r2SCAN+rVV10 on rescaled r2SCAN geometries run on W (space group No. 229), F at a vacancy trap site, vacancies in equilibrium, under 1 bar of F2, if no compound forms (remark: not checked against measurements) finished: log10 of the fluorine solubility (atoms per host atom) at 100 °C = -33.5, log10 of the fluorine solubility (atoms per host atom) at 400 °C = -19.9, log10 of the fluorine solubility (atoms per host atom) at 800 °C = -13.4
r2SCAN+rVV10 on rescaled r2SCAN geometries run on CuAl2 (space group No. 140), interstitial F atom (F_i), under 1 bar each of HF and H2, if no compound forms (remark: not checked against measurements; beyond the dilute limit, so only a formal value) finished: log10 of the fluorine solubility (atoms per host atom) at 100 °C = 1.2, log10 of the fluorine solubility (atoms per host atom) at 400 °C = -1.5
r2SCAN+rVV10 on rescaled r2SCAN geometries run on Al3Sc (space group Pm-3m), interstitial F, under 1 bar each of HF and H2, if no compound forms (remark: not checked against measurements) finished: log10 of the fluorine solubility (atoms per host atom) at 100 °C = -12.2, log10 of the fluorine solubility (atoms per host atom) at 400 °C = -8.5, log10 of the fluorine solubility (atoms per host atom) at 800 °C = -6.6